Simulation summary

- Ga3AlN2As2 in Cmm2: hybrid DFT (HSE06) formation energy -0.28 eV per atom
- Sn5SSe3Te in R3m: SG4 lowest optical phonon at the zone centre (negative if imaginary) 38.26 cm⁻¹
- YInAl2N4 in I-4, +1.5% biaxial strain in the (001) plane: DFT-PBEsol calculated band gap 1.72 eV
- CdSc4Zr in P4/mmm: hybrid DFT (HSE06) calculated band gap 0.00 eV
- Rb2TaMnF6 in Fm-3m: DFT (r2SCAN) (remark: doubtful: a reported test of magnetic order or of stability may not show what is said of it) net magnetic moment 0.20 μB per atom
- Ca2AuAl7 in P4mm: DFT (LDA) volume 19.5 Å³ per atom
- MgSc2SiO6 in I4/m: MACE-MPA-0 (machine-learned potential) volume 9.8 Å³ per atom
- Ca4MgTe3S2 in Imm2: SevenNet-l3i5+D3(BJ) (machine-learned potential) highest zone-centre vibration of the computed cell 274.8 cm⁻¹